DFT results

OH-terminated α-cristobalite SiO₂(101) bearing 4.9 single Si–OH groups per square nanometer, Sb atom (in C2H6O2Sb; bonded to 2 O, and to O of the surface) of the adsorbed product of the step O-Sb(OEt)2* + H2O → O-Sb(OH)(OEt)* + EtOH (earlier: Sb(OEt)3 binds at O-H and loses OEt as EtOH), surface coverage 0.61 nm⁻²
functional: HSE06 ΔSCF on r²SCAN+rVV10 geometries
remark: its lab check passed, but had no case like this; its calibration, in a metal, may not carry over; the product may have lower forms; less sure, as electrons probably drifted into a level that the hole pulls down
Sb 3d5/2 binding energy (referenced to the vacuum level of the adsorbate-free surface, calibrated to one measured line): 536.95 eV